{"compound": "AgAuSn8", "space_group": "C222, no. 21", "system": "biaxial ε∥ = +2%, (100) plane", "method": "DFT-r2SCAN", "longest distance from Au to its first shell of neighbours [Å]": 2.927, "strain normal to the (100) plane [%]": -1.757}
{"compound": "InAu2Bi", "space_group": "Pm, no. 6", "system": "at p = 8 GPa", "method": "DFT-PBEsol", "longest distance from Au to its first shell of neighbours [Å]": 3.148, "change in volume [%]": -7.263}
{"compound": "Pd4AuSn", "space_group": "C2/m", "system": "+1.5% uniaxial strain along [001]", "method": "DFT-r2SCAN", "longest distance from Au to its first shell of neighbours [Å]": 2.950, "mean transverse strain [%]": -0.564}
{"compound": "Rb2AuCuSe2", "space_group": "C2/m, no. 12", "system": "uniaxially strained by +2% along [100]", "method": "DFT-r2SCAN", "longest distance from Au to its first shell of neighbours [Å]": 2.620, "mean transverse strain [%]": -0.563}
{"compound": "AuC2N3", "space_group": "Cmcm, no. 63", "method": "HSE06+D3", "longest distance from Au to its first shell of neighbours [Å]": 1.954}
{"compound": "AgAuCl4", "space_group": "C2/c", "system": "-2% biaxial strain in the (001) plane", "method": "r²SCAN+D3(BJ)", "longest distance from Au to its first shell of neighbours [Å]": 2.309, "strain normal to the (001) plane [%]": 2.402}